{"compound": "near-interface oxygen vacancy in a-HfO2/a-SiO2", "system": "at a depth of 5.5 Å in amorphous HfO2 from interface 1", "method": "DFT-r2SCAN", "remark": "one site in one model; a lower structure may be missing; the same calculation in HSE06 missed its lab check", "(+2/+1) charge transition level above the VBM of amorphous HfO2 [eV]": 2.92}